Simulation summary

La2S2Te in I4/mmm, at 6 GPa; DFT (PBE) (remark: doubtful); average electron effective mass 0.46 m_0
GeSiN2O in Cm, -1.5% uniaxial strain along [100]; DFT (PBE); average electron effective mass 0.45 m_0
InAl2As2Sb in Cm; DFT (PBE); average electron effective mass 0.05 m_0
In2ScLaO6 in P-6m2; DFT (r2SCAN); average electron effective mass 0.28 m_0